crystal & symmetry & method & heat of formation [eV per atom] \\
\hline
V2Tb5O12 & P-1 & r²SCAN+U & -3.52 \\
MgIBr & C2/m & r²SCAN+rVV10 & -1.46 \\
In2Cu2PdCoZr2 & P-4m2 & r2SCAN & -0.40 \\
Ta2Nb2C3 & C2/m & r2SCAN & -0.68 \\
PtNi3Si4 & P2_1/m & r2SCAN & -0.53 \\
Rb3Br2Cl & Immm & r²SCAN+rVV10 & -2.08 \\
GaNbTiC & P6_3mc & r2SCAN & -0.76 \\
Sr2CuO2(CO3) & I4/m & r2SCAN & -2.21 \\
Mg3Ag6Ga & P21/m & r2SCAN & -0.13 \\
BiSn3Pt4Ba2 & P-4m2 & r2SCAN & -0.81 \\
SrNi2 & C2/m & r2SCAN & 0.07 \\
LuK3B24 & Amm2 & r2SCAN & -0.19 \\